First-principles data

r2SCAN+rVV10 gives amorphous As11Ge11Se62Te16 (remark: a learned potential made the glass; this method failed its lab check; its conductivities tend to be low) a Allen-Feldman thermal conductivity (100 K) of 0.126 W/(m K), a Allen-Feldman thermal conductivity (150 K) of 0.132 W/(m K), a Allen-Feldman thermal conductivity (200 K) of 0.134 W/(m K), a Allen-Feldman thermal conductivity (250 K) of 0.136 W/(m K), a Allen-Feldman thermal conductivity (400 K) of 0.137 W/(m K) and a Allen-Feldman thermal conductivity (500 K) of 0.138 W/(m K).
r2SCAN+rVV10 gives non-crystalline Te₅₅Sb₃₇Se₈ (remark: a learned potential made the glass; this method failed its lab check; its conductivities tend to be low) a Allen-Feldman thermal conductivity (600 K) of 0.170 W/(m K).
r2SCAN+rVV10 predicts that non-crystalline SnO₂-In₂O₃-Ga₂O₃ (15.2 mol% In₂O₃ and 11.4 mol% Ga₂O₃, balance SnO₂) (remark: a learned potential made the glass; this method failed its lab check; its conductivities tend to be low) has a Allen-Feldman thermal conductivity (600 K) of 0.907 W/(m K).
r2SCAN+rVV10 predicts that non-crystalline Se₅₃Ge₃₈In₉ (remark: a learned potential made the glass; this method failed its lab check; its conductivities tend to be low) has a Allen-Feldman thermal conductivity (600 K) of 0.208 W/(m K).
r2SCAN+rVV10 predicts that non-crystalline Se₅₀S₂₈Ge₁₇Ag₅ (remark: a learned potential made the glass; this method failed its lab check; its conductivities tend to be low) has a Allen-Feldman thermal conductivity (100 K) of 0.130 W/(m K), a Allen-Feldman thermal conductivity (150 K) of 0.137 W/(m K), a Allen-Feldman thermal conductivity (200 K) of 0.141 W/(m K), a Allen-Feldman thermal conductivity (250 K) of 0.143 W/(m K), a Allen-Feldman thermal conductivity (400 K) of 0.145 W/(m K) and a Allen-Feldman thermal conductivity (500 K) of 0.145 W/(m K).
r2SCAN+rVV10 gives non-crystalline S₆₁Sb₂₁Si₁₈ (remark: a learned potential made the glass; this method failed its lab check; its conductivities tend to be low) a Allen-Feldman thermal conductivity (600 K) of 0.171 W/(m K).
r2SCAN+rVV10 predicts that non-crystalline Ge₄₄Te₃₀Sb₂₀Se₆ (remark: a learned potential made the glass; this method failed its lab check; its conductivities tend to be low) has a Allen-Feldman thermal conductivity (600 K) of 0.175 W/(m K).
r2SCAN+rVV10 predicts that non-crystalline Ta₂O₅-GeO₂-BaO (molar ratio 50.4:36.1:13.5) (remark: a learned potential made the glass; this method failed its lab check; its conductivities tend to be low) has a Allen-Feldman thermal conductivity (600 K) of 0.719 W/(m K).
r2SCAN+rVV10 predicts that non-crystalline In₅₀Sb₁₆.₆₇Te₃₃.₃₃ (remark: a learned potential made the glass; this method failed its lab check; its conductivities tend to be low) has a Allen-Feldman thermal conductivity (600 K) of 0.185 W/(m K).
r2SCAN+rVV10 predicts that non-crystalline C₀.₆H₀.₄ (1.737 g/cm3) (remark: a learned potential made the glass; this method failed its lab check; its conductivities tend to be low) has a Allen-Feldman thermal conductivity (600 K) of 1.30 W/(m K).
r2SCAN+rVV10 gives amorphous Sn70Si16Zn14 oxide (remark: a learned potential made the glass; this method failed its lab check; its conductivities tend to be low) a Allen-Feldman thermal conductivity (600 K) of 0.825 W/(m K).
r2SCAN+rVV10 gives non-crystalline Ta₂O₅-Al₂O₃-ZrO₂ (molar ratio 63.6:23.4:13.1) (remark: a learned potential made the glass; this method failed its lab check; its conductivities tend to be low) a Allen-Feldman thermal conductivity (100 K) of 0.357 W/(m K), a Allen-Feldman thermal conductivity (150 K) of 0.489 W/(m K), a Allen-Feldman thermal conductivity (200 K) of 0.586 W/(m K), a Allen-Feldman thermal conductivity (250 K) of 0.658 W/(m K), a Allen-Feldman thermal conductivity (400 K) of 0.783 W/(m K) and a Allen-Feldman thermal conductivity (500 K) of 0.826 W/(m K).
r2SCAN+rVV10 gives non-crystalline SiO₂-CaO (molar ratio 90:10) (remark: a learned potential made the glass; the cells have voids; this method failed its lab check; its conductivities tend to be low) a Allen-Feldman thermal conductivity (600 K) of 1.09 W/(m K).
r2SCAN+rVV10 predicts that non-crystalline PbO-TeO₂ (molar ratio 50:50) (remark: a learned potential made the glass; this method failed its lab check; its conductivities tend to be low) has a Allen-Feldman thermal conductivity (600 K) of 0.405 W/(m K).
r2SCAN+rVV10 predicts that non-crystalline Se₆₁Sb₃₂Ge₇ (remark: a learned potential made the glass; this method failed its lab check; its conductivities tend to be low) has a Allen-Feldman thermal conductivity (600 K) of 0.168 W/(m K).
r2SCAN+rVV10 gives non-crystalline Al₀.₃₈Si₀.₂₈Sr₀.₂Hf₀.₁₄O₁.₁₃N₀.₃₂ (remark: a learned potential made the glass; this method failed its lab check; its conductivities tend to be low) a Allen-Feldman thermal conductivity (600 K) of 0.889 W/(m K).
r2SCAN+rVV10 gives non-crystalline Ta₂O₅-SiO₂-TiO₂ (molar ratio 56.2:32.8:10.9) (remark: a learned potential made the glass; this method failed its lab check; its conductivities tend to be low) a Allen-Feldman thermal conductivity (100 K) of 0.334 W/(m K), a Allen-Feldman thermal conductivity (150 K) of 0.441 W/(m K), a Allen-Feldman thermal conductivity (200 K) of 0.518 W/(m K), a Allen-Feldman thermal conductivity (250 K) of 0.575 W/(m K), a Allen-Feldman thermal conductivity (400 K) of 0.679 W/(m K) and a Allen-Feldman thermal conductivity (500 K) of 0.716 W/(m K).
r2SCAN+rVV10 predicts that non-crystalline Hf₀.₆La₀.₄O₁.₃₈N₀.₂₈ (remark: a learned potential made the glass; this method failed its lab check; its conductivities tend to be low) has a Allen-Feldman thermal conductivity (100 K) of 0.409 W/(m K), a Allen-Feldman thermal conductivity (150 K) of 0.547 W/(m K), a Allen-Feldman thermal conductivity (200 K) of 0.648 W/(m K), a Allen-Feldman thermal conductivity (250 K) of 0.718 W/(m K), a Allen-Feldman thermal conductivity (400 K) of 0.825 W/(m K) and a Allen-Feldman thermal conductivity (500 K) of 0.857 W/(m K).
r2SCAN+rVV10 predicts that amorphous Hf71La23Al6 oxynitride with 36% N (remark: a learned potential made the glass; this method failed its lab check; its conductivities tend to be low) has a Allen-Feldman thermal conductivity (600 K) of 0.873 W/(m K).
r2SCAN+rVV10 gives non-crystalline B₄₅H₁₅N₄₀ (2.411 g/cm3) (remark: a learned potential made the glass; this method failed its lab check; its conductivities tend to be low) a Allen-Feldman thermal conductivity (600 K) of 2.24 W/(m K).
r2SCAN+rVV10 gives amorphous In61Si20Mg19 oxide (remark: a learned potential made the glass; this method failed its lab check; its conductivities tend to be low) a Allen-Feldman thermal conductivity (100 K) of 0.389 W/(m K), a Allen-Feldman thermal conductivity (150 K) of 0.516 W/(m K), a Allen-Feldman thermal conductivity (200 K) of 0.603 W/(m K), a Allen-Feldman thermal conductivity (250 K) of 0.663 W/(m K), a Allen-Feldman thermal conductivity (400 K) of 0.756 W/(m K) and a Allen-Feldman thermal conductivity (500 K) of 0.784 W/(m K).
r2SCAN+rVV10 predicts that non-crystalline In₂O₃-Ga₂O₃-GeO₂ (molar ratio 53.2:27:19.8) (remark: a learned potential made the glass; this method failed its lab check; its conductivities tend to be low) has a Allen-Feldman thermal conductivity (100 K) of 0.436 W/(m K), a Allen-Feldman thermal conductivity (150 K) of 0.570 W/(m K), a Allen-Feldman thermal conductivity (200 K) of 0.662 W/(m K), a Allen-Feldman thermal conductivity (250 K) of 0.724 W/(m K), a Allen-Feldman thermal conductivity (400 K) of 0.821 W/(m K) and a Allen-Feldman thermal conductivity (500 K) of 0.850 W/(m K).
r2SCAN+rVV10 predicts that non-crystalline TiO₂-La₂O₃-ZrO₂ (molar ratio 89.5:5.3:5.3) (remark: a learned potential made the glass; this method failed its lab check; its conductivities tend to be low) has a Allen-Feldman thermal conductivity (600 K) of 1.33 W/(m K).
r2SCAN+rVV10 gives amorphous Ge28Se37S35 (remark: a learned potential made the glass; this method failed its lab check; its conductivities tend to be low) a Allen-Feldman thermal conductivity (600 K) of 0.152 W/(m K).